## (0001)-oriented AlN with three-quarters of a monolayer of fluorine atoms, referenced to the topmost aluminum layer, Si atom (bonded to 4 Cl, and to F of the surface) of intact adsorbed SiCl4, surface coverage 1.00 nm⁻²
HSE06 ΔSCF on r²SCAN+rVV10 geometries results
remark: its lab check passed, but had no case like this; the slab has an unscreened polarization field; the slab's own field lowers the top's lines by roughly 0.55 eV against the substrate's; at best metastable, as a reacted form is lower; a bond of the surface opens
binding energy Eb of the silicon 2p3/2 level with respect to the vacuum level of the surface without adsorbates (calibrated to one measured line): 111.29 eV

## pristine Pt(111), Si atom (in C3H9Si; bonded to 3 C, and to Pt of the surface) of reacted SiHMe3 (split into C3H9Si (on Pt) and H (on Pt)), surface coverage 0.94 nm⁻²
r²SCAN ΔSCF on r²SCAN+rVV10 geometries results
remark: its lab check passed, but had no case like this; other products may be lower
Si 2p3/2 BE (vs. EF, one-point calibration to experiment): 99.12 eV

## pristine Ru(0001), Si atom (bonded to 2 H and 2 N) of intact adsorbed SiH2(NEt2)2, surface coverage 0.63 nm⁻²
PBEsol ΔSCF on r²SCAN+rVV10 geometries results
remark: its lab check passed, but had no case like this; at best metastable, as a reacted form is lower; a charge-transfer final state, so the main line may lie higher
Si 2p3/2 BE (vs. EF, one-point calibration to experiment): 100.97 eV

## pristine Pd(111), Si atom (in Cl3Si; bonded to 3 Cl, and to 3 Pd of the surface) of reacted SiHCl3 (split into Cl3Si (on Pd) and H (on Pd)), surface coverage 0.95 nm⁻²
RPBE ΔSCF on r²SCAN+rVV10 geometries results
remark: its lab check passed, but had no case like this; other products may be lower
Si 2p3/2 BE (vs. EF, one-point calibration to experiment): 101.04 eV

## NH2/NH-terminated β-Si3N4(10-10) with 4.5 NH2 nm⁻² and 4.5 NH nm⁻², surface Si atom (bonded to 3 N, and to O of the adsorbate; 1.8 Å below the adsorbate-free surface's top heavy atom) beside the adsorbed product of the step NH2* + HCOOH → O2CH* + NH3, surface coverage 0.76 nm⁻²
r²SCAN ΔSCF on r²SCAN+rVV10 geometries results
remark: its lab check passed, but had no case like this; the product may have lower forms
binding energy Eb of the silicon 2p3/2 level with respect to the vacuum level of the surface without adsorbates (calibrated to one measured line): 106.27 eV
Si 2p3/2 CLS relative to the substrate component: 0.70 eV
Si 2p3/2 XPS shift due to initial-state effects, measured from the substrate's own peak: 0.59 eV
screening component of the substrate-referenced silicon 2p3/2 binding-energy shift: 0.11 eV

## bare C54-TiSi2(001), Si atom (in C3H9Si; bonded to 3 C, and to Si and Ti of the surface) of reacted SiMe3(OMe) (split into C3H9Si (on Si and Ti) and CH3O (on Ti)), coverage 0.64 per nm²
PBEsol ΔSCF on r²SCAN+rVV10 geometries results
remark: its lab check passed, but had no case like this; the thin slab distorts; the surface is metastable, as it has a lower form; other products may be lower
Si 2p3/2 BE (vs. EF, one-point calibration to experiment): 100.15 eV
Si 2p3/2 CLS relative to the substrate component: 0.99 eV

## α-cristobalite SiO2(101) bearing 4.9 Si-H bonds per nm², surface Si atom (bonded to 3 O, and to O of the adsorbate; 0.5 Å below the adsorbate-free surface's top heavy atom) beside reacted acetylacetone (enol) (turned into C5H9O2 (with H from the slab, on Si)), surface coverage 0.61 nm⁻²
r²SCAN ΔSCF on r²SCAN+rVV10 geometries results
remark: its lab check passed, but had no case like this; other products may be lower
binding energy Eb of the silicon 2p3/2 level with respect to the vacuum level of the surface without adsorbates (calibrated to one measured line): 108.17 eV
Si 2p3/2 CLS relative to the substrate component: -0.21 eV
Si 2p3/2 XPS shift due to initial-state effects, measured from the substrate's own peak: -0.11 eV
screening component of the substrate-referenced silicon 2p3/2 binding-energy shift: -0.10 eV

## chlorine-passivated Si0.5Ge0.5(100)-2×1 surface (one Cl on each dimer atom), surface Si atom (bonded to 2 Si and Ge, and to O of the adsorbate; 3.4 Å below the adsorbate-free surface's top heavy atom) beside reacted N2O (split into N2 (with no bond to the surface) and O (on Si)), surface coverage 0.82 nm⁻²
HSE06 ΔSCF on r²SCAN+rVV10 geometries results
remark: one random arrangement of the alloy; other products may be lower
binding energy Eb of the silicon 2p3/2 level with respect to the vacuum level of the surface without adsorbates (calibrated to one measured line): 106.16 eV
Si 2p3/2 CLS relative to the substrate component: 0.72 eV

## Si(100)-(2×1) with two H atoms per dimer, one at each end, surface Si atom (bonded to 3 Si, and to Mn of the adsorbate; 0.1 Å above the adsorbate-free surface's top heavy atom) beside the adsorbed product of the step Si-H* + Mn(EtCp)2 → Si-Mn(EtCp)* + EtCpH, surface coverage 0.85 nm⁻²
HSE06 ΔSCF on r²SCAN+rVV10 geometries results
remark: its lab check passed, but had no case like this; the product may have lower forms
binding energy Eb of the silicon 2p3/2 level with respect to the vacuum level of the surface without adsorbates (calibrated to one measured line): 103.63 eV
Si 2p3/2 CLS relative to the substrate component: -0.28 eV

## pristine CoSi2(111) terminated by a complete Si–Co–Si triple layer, surface Si atom (bonded to 3 Co and 3 Si, and to Cl of the adsorbate; level with the adsorbate-free surface's top heavy atom; one of 2 alike) beside intact adsorbed AlMeCl2, surface coverage 0.91 nm⁻²
RPBE ΔSCF on r²SCAN+rVV10 geometries results
remark: its lab check passed, but had no case like this; at best metastable, as a reacted form is lower
Si 2p3/2 BE (vs. EF, one-point calibration to experiment): 99.65 eV
Si 2p3/2 CLS relative to the substrate component: 0.15 eV

## pristine (0001) facet of hexagonal-phase La2O3, Si atom (bonded to 2 C and 2 N, and to O of the surface) of intact adsorbed SiMe2(NMe2)2, surface coverage 0.83 nm⁻²
r²SCAN ΔSCF on r²SCAN+rVV10 geometries results
remark: its lab check passed, but had no case like this; a little less sure, as it converged slowly
binding energy Eb of the silicon 2p3/2 level with respect to the vacuum level of the surface without adsorbates (calibrated to one measured line): 105.02 eV

## a-Si2N2O terminated by NH2 (1.7 nm⁻²), OH (3.4 nm⁻²) and NH (3.4 nm⁻²), surface Si atom (bonded to 2 O and N, and to C of the adsorbate; 1.7 Å below the adsorbate-free surface's top heavy atom) beside reacted CO (turned into CH2NO (with NH2 from the slab, on Si)), surface coverage 0.85 nm⁻²
HSE06 ΔSCF on r²SCAN+rVV10 geometries results
remark: its lab check passed, but had no case like this; one small patch, and a learned potential made the glass; the surface is metastable, as it has a lower form; other products may be lower
binding energy Eb of the silicon 2p3/2 level with respect to the vacuum level of the surface without adsorbates (calibrated to one measured line): 106.94 eV
Si 2p3/2 CLS relative to the substrate component: 0.24 eV

## (2×1)-reconstructed Ge(100) surface with one Ge–OH and one Ge–H per dimer, all Ge–OH on the same side of the row, Si atom (in ClH2Si; bonded to 2 H and Cl, and to O of the surface) of the adsorbed product of the step O-H* + SiH2Cl2 → O-SiH2Cl* + HCl, surface coverage 0.78 nm⁻²
r²SCAN ΔSCF on r²SCAN+rVV10 geometries results
remark: its lab check passed, but had no case like this; the product may have lower forms
binding energy Eb of the silicon 2p3/2 level with respect to the vacuum level of the surface without adsorbates (calibrated to one measured line): 106.67 eV

## pristine W(110), Si atom (bonded to 2 H, and to 3 W of the surface) of intact adsorbed Si2H6, surface coverage 0.88 nm⁻²
PBEsol ΔSCF on r²SCAN+rVV10 geometries results
remark: its lab check passed, but had no case like this; partly dissociated, with a bond stretched by over 18%; at best metastable, as a reacted form is lower
Si 2p3/2 BE (vs. EF, one-point calibration to experiment): 100.00 eV